First-principles data

When an asymmetric GB with boundary planes (-1 3 -2) and (-1 0 1) and misorientation angle 82° in C54-structured TiSi₂ (axes labelled so that a < b < c) is calculated with LAK + Landauer transport (remark: the same calculation in r2SCAN missed its lab check on pure metals' clean boundaries; a lower structure may exist; a form of nearly equal energy has another resistance), the specific resistance is 1.97 fΩ m², the mean electron reflection probability (incident from the (-1 3 -2) grain) is 55.3 %, the mean electron reflection probability (incident from the (-1 0 1) grain) is 56.4 % and the Landauer conductance per area is 0.2830 ×10¹⁵ S/m².